| Crystal | Space group | System | Theory | Remark | Substitutional energy [eV] |
|---|---|---|---|---|---|
| WMoO<sub>6</sub> | No. 99 | niobium-on-tungsten substitution, 1 in 4 | LAK | doubtful: it includes the strain energy of another functional's geometry | -0.08 |